Calculated properties

With ωB97X-D3(BJ), we obtain for the IrH(PF$_3$)$_3$···CH$_3$OH precursor complex on the gas-phase oxidative-addition pathway to IrH$_2$(CH$_3$O)(PF$_3$)$_3$ (singlet state) a scissile O–H bond distance of 0.96 Å, an O-H Mayer bond order (bond broken by the reaction) of 0.95, a d(Ir–O) for the bond formed by the reaction of 2.39 Å, a MBO of the Ir–O bond that forms in the reaction of 0.18, a d(Ir–H) for the bond formed by the reaction of 2.81 Å and a MBO of the Ir–H bond that forms in the reaction of 0.00.

Calculations on the reaction Y-O + HCl → Y-Cl + H-O of one molecule with one Y-O bond in a-Y$_2$O$_3$ (for cleavage of one 2.32 Å bond selected for a low transition-state energy, where the attacked Y has 6 O neighbors and the departing O has 3 Y neighbors, with angles of 96° and 131° to the bond at that O) with r2SCAN+rVV10 (remark: this method missed its lab check on reaction energies; a learned potential made the glass; other bonds change too; the search is unsure in glasses with a metal; the molecule falls apart with no barrier) yield a free energy change of the reaction at 25 °C with every gaseous species at 1 bar of -0.76 eV, a free energy change of the reaction at 400 °C with every gaseous species at 1 bar of -0.16 eV and a free energy change of the reaction at 900 °C with every gaseous species at 1 bar of 0.61 eV.

Calculations on a C dangling bond (backed by three Si) near the interface of SiO2 on the polar faces of 4H-SiC (model 2) (0.8 Å into the 4H-SiC from interface 2, the C face, (000-1), of 4H-SiC against SiO2, total charge 0, reaction: C• + H2 → C-H + H) with RPBE (remark: one path at one site in one model; the same calculation in HSE06 missed its lab check) yield an initial-state energy, E$_{IS}$, with the lone neutral dangling bond and H$_2$ in the gas phase as the energy zero of 1.35 eV, a final-state energy on the reaction path, measured from the unreacted neutral dangling bond and isolated H$_2$ of 1.19 eV and an energy of the separated products relative to the separated reactants of 0.45 eV.

With TASK on r2SCAN+rVV10 geometries, we obtain for γ-InSe:N (R3m) with 6.25% of Se replaced by N (1.1 × 10^21 cm^-3) (bulk layered crystal, periodic array of neutral dopants, site bound to 3 In within the top half of its layer (z axis), at the pristine r2SCAN+rVV10 lattice, dopant on a 3m site, spin-orbit coupling not included) (remark: not checked against measurements; another form is close in energy, and other methods may prefer it; its carriers are neither clearly free nor bound) a computed E$_{LUMO}$ − E$_{HOMO}$ of the doped cell over the sampled k-points of 0.129 eV.

Calculations on lithium-site vanadium in ferroelectric LiNbO$_3$ (R3c) (each chemical potential set to the energy per atom of the pure element) with HSE06 (remark: a hybrid suits this metal reservoir poorly; not checked against measurements) yield a defect formation energy at the valence band maximum (q = -1) of 5.50 eV and a defect formation energy at the valence band maximum (q = -2) of 10.29 eV.

With optB88-vdW//rev-vdW-DF2, we obtain for HCOOH* → CHOH* + O* on Ru(10$\bar{1}$5) precovered with 2.2 tmm nm⁻² (1.35 nm² cell, tmm: trimethylenemethane) (remark: the same calculation in rev-vdW-DF2 missed its lab check on clean surfaces' barriers; the layer rearranges into a lower form than its reference; an adsorbed state may be short-lived; the layer has a lower arrangement that the search missed; counts from the reactant's rearranged layer; the search may have missed a lower arrangement of the layer) a forward barrier E$_a$,fwd, referenced to the adsorbed reactant of 0.74 eV.

With harmonic transition-state theory on rev-vdW-DF2, we obtain for the reaction Al(acac)(CH3)2* → Al(CH3)2* + acac* on Al/Ru-terminated RuAl(110) (acac: acetylacetonate) (remark: this method missed its lab check on barriers) a log10 of the forward rate coefficient in s⁻¹ at 200 °C of -0.8, a log10 of the forward rate coefficient in s⁻¹ at 300 °C of 1.7, a log10 of the forward rate coefficient in s⁻¹ at 400 °C of 3.5, a log10 of the reverse rate coefficient in s⁻¹ per surface site at 300 °C, for unit coverages of the reacting species of 6.4 and a reactive sticking coefficient at 300 °C (log10) of 0.0.

Calculations on a free-standing 1.24 nm thick (010) film of TiSi2 (Fddd) (with a the shortest axis and c the longest, 18 atomic layers, both faces Si-terminated and cut 0.72 Å above the next Ti layer, with 4.9 H atoms/nm² adsorbed in an ordered layer on the top face) with PBEsol on rescaled r2SCAN geometries (remark: this method missed its lab check on elements' work functions) yield an average work function of the top and bottom surfaces of 4.51 eV.

Calculations on the dissociation of adsorbed HCHO to adsorbed CH$_2$ and O on Rh(111) with 1.9 preadsorbed acetylacetonate ligands per nm² (1.57 nm² cell, acac: acetylacetonate) with harmonic transition-state theory on optB88-vdW//rev-vdW-DF2 (remark: the same calculation in rev-vdW-DF2 missed its lab check on clean surfaces' barriers; any barrier to entering the layer is left out) yield a log10(reaction probability per collision from the gas) at 300 °C, site blocking by the layer ignored of -3.7.

With ωB97X-D3(BJ), we obtain for the transition state of the gas-phase protolysis Ti(CH3)Cl3 + (CH3)3CNH2 → Ti((CH3)3CNH)Cl3 + CH4 (singlet path) a magnitude of the imaginary vibrational frequency of 1603 cm⁻¹, a Ti···H separation in the additional bonding contact between the reactants of 1.91 Å, a Mayer bond index of the additional Ti–H bond joining the two reactants of 0.23 and a net Hirshfeld charge on the first reactant moiety of -0.17 e.

Calculations on the elementary step Co(CO)$_3$(NO)* → Co(CO)$_2$(NO)* + CO* on CoSi(100) (Co/Si termination) precovered with 12.8 H per nm² (slab cell with a surface area of 1.17 nm²) with optB88-vdW//rev-vdW-DF2 (remark: the same calculation in rev-vdW-DF2 missed its lab check on clean surfaces' barriers; the layer rearranges into a higher form than its reference, and a lower one may exist; the barrier may be far too high, as the top wasn't joined to the reactant; no saddle, as the path falls straight to the products) yield a barrier along the proposed path, relative to the gas-phase reactant of -0.30 eV.

Calculations on an SnS-type monolayer of SnSe (at -2% strain along the zigzag axis with the other axis held, in a form that is relaxed from a start with the two planes slid opposite ways, and the metals close together between the chalcogens, on the polar form's lattice) with LDA (remark: not checked against measurements; it has no polar well) yield an energy relative to the polar phase of 302.04 meV per 4-atom cell.

Calculations on the reaction Si3H8* → SiH3SiHSiH3* + H* on Si-terminated NiSi2(111) precovered with 1.7 PF3 per nm² (1.15 nm² cell) with rev-vdW-DF2 (remark: not checked against measurements; an adsorbed state may be short-lived) yield a reaction energy with each species adsorbed separately of -0.87 eV.

With HSE06, we obtain for an N vacancy near the interface of SiO2 on Si3N4 (model 2) (d = 2.2 Å from interface 2 into a-Si$_3$N$_4$, local coordination 3 × Si) (remark: one site in one model; this method missed its lab check) a (+1/-1) charge transition level above the a-Si$_3$N$_4$ VBM of 2.84 eV, a thermodynamic transition level (+1/-1), energy below the conduction band minimum of amorphous Si$_3$N$_4$ of 1.60 eV, a (+1/-1) charge transition level above the a-SiO$_2$ VBM of 5.46 eV and a thermodynamic transition level (+1/-1), energy below the conduction band minimum of amorphous SiO$_2$ of 2.01 eV.

Calculations on BAs (F-43m) with C on 3.12% of the B sites (1.1×10²¹ cm⁻³) (periodic array of neutral dopants, at the undoped r2SCAN lattice, no spin-orbit coupling) with r²SCAN (remark: not checked against measurements) yield a dopant scattering strength for electrons 0.01 eV from the band edge at scattering vector 0.66 Å⁻¹, as rms matrix element times cell volume of 52 eV Å³.

With r2SCAN molecular dynamics, we obtain for the recoil ejection of AlBr2 from the surface of clean Al(110) + 8.9 Br/nm² (AlBr$_2$ given 2.983 eV along the outward surface normal as one unit, bound by 2 Al-Br bonds, Al 1.16 Å beneath the top atom, 0.90 nm² cell, T = 0 K, one MD run, leaving fragment counted as the kicked atoms and any ligands that stayed on them, without those that detached) a restoring (binding) force on the ejecting fragment at 31.23 fs of 1.97 eV/Å, a restoring (binding) force on the ejecting fragment at 66.3 fs of 2.29 eV/Å and a restoring (binding) force on the ejecting fragment at 128.63 fs of 0.60 eV/Å.